We ran DFT (r2SCAN) on η-W3Mn3C and found that its plasma frequency is 1.91 eV, its rms Fermi velocity is 2.30 ×10⁵ m/s, its resistivity times mean free path is 34.9 ×10⁻¹⁶ Ω m² and its spin polarisation of current is 5 %.

We ran DFT (r2SCAN) on CeNiGe (P63/mmc) and found that its quadrupole coupling size (Ge) is 9.84 MHz and its highest NQR line (Ge) is 1.64 MHz.

We ran DFT (r2SCAN) on Ti5BSb3 (P63/mcm) and found that its states at the Fermi level is 0.37 per eV per atom.

We ran r2SCAN+rVV10 on La3SnO (C2/m) (remark: metallic, and in good metals electrons carry most of the heat) and found that its bulk over shear modulus is 1.98, its longitudinal sound speed is 3.47 km/s, its transverse sound speed is 1.91 km/s, its mean sound speed is 2.12 km/s, its Debye temperature is 209 K and its minimum lattice thermal conductivity is 0.44 W/(m K).

We ran DFT (r2SCAN) on Ba2LaF6 (Immm) and found that its mean Bader charge (Ba) is 1.59 e, its mean Bader charge (La) is 2.22 e and its mean Bader charge (F) is -0.86 e.

When La2H2TeS (P-3m1) is calculated with DFT (r2SCAN), the volume is 20.5 Å³/atom.

When TiZnSn (Amm2) is calculated with DFT (r2SCAN), the calculated band gap is 0.00 eV.

When Rb2PoCl4 (I4/mmm) is calculated with r2SCAN+SOC, the r2SCAN gap with the coupling is 2.58 eV.

When CdSnSCl2 (Cmcm) is calculated with r2SCAN+rVV10, the bulk over shear modulus is 1.91, the longitudinal sound speed is 3.39 km/s, the transverse sound speed is 1.88 km/s, the mean sound speed is 2.09 km/s, the Debye temperature is 214 K and the minimum lattice thermal conductivity is 0.47 W/(m K).

We ran r2SCAN+rVV10 shifted to the HSE06 gap on RaAl2Se4 (I422) and found that its refractive index at 589 nm (across c) is 2.25 and its refractive index at 589 nm (along c) is 2.32.

When LiCuO (I4/mmm) is calculated with DFT (r2SCAN), the gap slope with pressure is -26.3 meV/GPa, the calculated gap slope with log volume is 2.04 eV and the hydrostatic bulk modulus is 77.7 GPa.

We ran hybrid DFT (HSE06) on Mn3Cr2Sn(PO4)6 (P1) and found that its calculated band gap is 1.42 eV.